Simulation summary

## (101) surface of α-cristobalite SiO2 with 4.9 Q³ silanols per nm², reaction O-AlEt2* + N2O → O-AlEt(OEt)* + N2 (oxidant's insertion; following O-H* + AlEt3 → O-AlEt2* + C2H6; the grafted Al is bonded to one O and one OH of the surface), lateral cell size 1.63 nm²
RPBE//r²SCAN+rVV10 results
remark: not checked against measurements
reactant Ead (negative for exothermic adsorption): 0.15 eV
ΔE_rxn (separated reactants → separated products): -3.51 eV
E_rxn at the preferred site among those considered (non-interacting reactants to non-interacting products): -3.51 eV
energy of the adsorbed products relative to the separated reactants, prior to desorption: -3.38 eV
energy cost of releasing the product molecule from the surface into the gas phase: -0.13 eV